Computed values

[DFT (PBEsol)] α-cristobalite SiO2(101) with 4.9 single silanols per nm², band of the antisymmetric Si-O stretch of O bonded to two Si (one mode per cell) at the reacting site after the step O-H* + SiMe3(OEt) → O-SiMe2(OEt)* + CH4, 1.6 nm² cell (remark: not checked against measurements; the product may have lower forms): IR intensity per cell from the dynamic dipole normal to the surface = 310 km/mol